First-principles data

α-cristobalite SiO2(101) with 4.9 single silanols per nm², band of the O-H stretch of weakly hydrogen-bonded OH bonded to Si (the higher in wavenumber of 2 such; 2 modes per cell) at the reacting site before the step Sn-O-H* + HfCl4 → Sn-O-HfCl3* + HCl (earlier: SnCl4 binds at O-H and loses Cl as HCl, then H2O replaces the grafted group's Cl with OH, releasing HCl (three times)), 1.6 nm² cell by DFT-PBEsol (remark: not checked against measurements; rough, from few k-points) -> in-plane infrared intensity I_x + I_y per cell 660 km/mol
H-saturated Si(100)-2×1 (two H per dimer, one on each Si), band of the symmetric Si-C stretch of CH3 bonded to Si (mixed with the bend of SiH bonded to three Si; one mode per cell) at the reacting site after the step Si-H* + SiMe3Cl → Si-SiMe3* + HCl, 1.2 nm² cell by r²SCAN+rVV10 (remark: not checked against measurements; the product may have lower forms) -> IR band intensity per simulation cell (electric field along the surface normal) 4.7 km/mol
β-Si3N4(0001) covered with NH2 (6.0 nm⁻²) and NH (6.0 nm⁻²), band of the wag of NH2 bonded to Si (one mode per cell) at the reacting site before the step N-Hf(NH2)(NMe2)2* + NH3 → N-Hf(NH2)2(NMe2)* + HNMe2 (earlier: Hf(NMe2)4 binds at N-H and loses NMe2 as HNMe2, then NH3 replaces the grafted group's NMe2 with NH2, releasing HNMe2), 1.5 nm² cell by DFT-PBEsol (remark: not checked against measurements; less sure, as it couples to atoms that were held; rough, from few k-points) -> in-plane infrared intensity I_x + I_y per cell 100 km/mol